Q: What does r²SCAN+rVV10 give for a t-Hf0.5Zr0.5O2 (001) slab in vacuum (P42/nmc, 6 cation layers) (cations ordered in alternating Hf and Zr planes, 2 NH3 added to each face of the 26 Å² surface cell, Miller indices for a 3.6 × 3.6 × 5.2 Å cell) (remark: not checked against measurements; it may have no barrier to the lower form; only metastable)?
A: The average bond length d_avg between surface NH3 and its 1 coordinating cation is 2.43 Å, the mean Bader charge of surface μ_1-NH3 is 0.02 e, the mean bond length of surface oxygen with 2 cation neighbours is 2.06 Å, the ⟨q_Bader⟩ of surface O_2c is -1.30 e, the mean bond length of surface oxygen with 4 cation neighbours is 2.23 Å and the ⟨q_Bader⟩ of surface O_4c is -1.33 e.

Task: estimate the r²SCAN+rVV10 result for a (11-20) slab in vacuum with 10 cation layers cleaved from bulk wurtzite ZnO (space group P6_3mc) (double-sided NH3 adsorption, 1 per side per 29 Å² cell) (remark: not checked against measurements).
Answer: average bond length d_avg between surface NH3 and its 1 coordinating cation 2.05 Å, mean Bader charge of surface μ_1-NH3 0.09 e, mean bond length of surface oxygen with 3 cation neighbours 1.92 Å and ⟨q_Bader⟩ of surface O_3c -1.25 e

Task: estimate the r²SCAN+rVV10 result for a free-standing (100) slab of antipolar orthorhombic (Pbca) ZrO2 with 6 cation layers (orientation given for a 10.1 × 5.3 × 5.1 Å bulk cell, each surface carrying 2 adsorbed NH3 per 27 Å²) (remark: not checked against measurements).
Answer: average bond length d_avg between surface NH3 and its 1 coordinating cation 2.37 Å, mean Bader charge of surface μ_1-NH3 0.03 e, mean bond length of surface oxygen with 2 cation neighbours 2.06 Å, ⟨q_Bader⟩ of surface O_2c -1.30 e, mean bond length of surface oxygen with 4 cation neighbours 2.22 Å and ⟨q_Bader⟩ of surface O_4c -1.36 e

Q: What does r²SCAN+rVV10 give for a substrate-free ultrathin film of anatase-type TiO2 (parent space group I41/amd, (101) orientation, 4 cation layers) (2×1 lateral supercell (A = 39 Å²), top and bottom surfaces each carrying 1 NH3) (remark: not checked against measurements; sensitive to the arrangement of H)?
A: The average bond length of 1-fold cation-coordinated NH3 at the termination with the higher vacuum level is 2.29 Å, the average Bader charge of NH3 bonded to 1 cation on the surface with the higher vacuum level is 0.09 e, the mean cation–O bond length for 2-coordinate O on the higher-vacuum-level side is 1.85 Å, the average partial charge (Bader) of O with cation coordination number 2 at the higher-vacuum-level termination is -1.09 e, the mean cation–O bond length for 3-coordinate O on the higher-vacuum-level side is 1.97 Å and the average partial charge (Bader) of O with cation coordination number 3 at the higher-vacuum-level termination is -1.20 e.

Q: What does r²SCAN+rVV10 give for free-standing GeO2 in the rutile structure (P42/mnm, (110) slab, thickness = 4 cation layers) (2×1 lateral supercell (A = 36 Å²), top and bottom surfaces each carrying 1 NH3) (remark: not checked against measurements)?
A: The average bond length d_avg between surface NH3 and its 1 coordinating cation is 2.05 Å, the mean Bader charge of surface μ_1-NH3 is 0.17 e, the mean bond length of surface oxygen with 2 cation neighbours is 1.82 Å, the ⟨q_Bader⟩ of surface O_2c is -1.26 e, the mean bond length of surface oxygen with 3 cation neighbours is 1.90 Å and the ⟨q_Bader⟩ of surface O_3c is -1.29 e.

Q: What does r²SCAN+rVV10 give for an unsupported (110) thin film of fluorite-structured CeO2 (Fm-3m) with 8 cation layers (double-sided NH3 adsorption, 1 per side per 42 Å² cell) (remark: not checked against measurements)?
A: The average bond length d_avg between surface NH3 and its 1 coordinating cation is 2.75 Å, the mean Bader charge of surface μ_1-NH3 is 0.03 e, the mean bond length of surface oxygen with 3 cation neighbours is 2.31 Å and the ⟨q_Bader⟩ of surface O_3c is -1.17 e.